| crystal | method | remark | E_segr vs the solute in its ground-state site in bulk Rh (<0 = bound) [eV] |
|---|---|---|---|
| C diffusion along the Σ5 (001) twist grain boundary in fcc Rh | DFT (r2SCAN) | this method missed its lab check | -0.58 |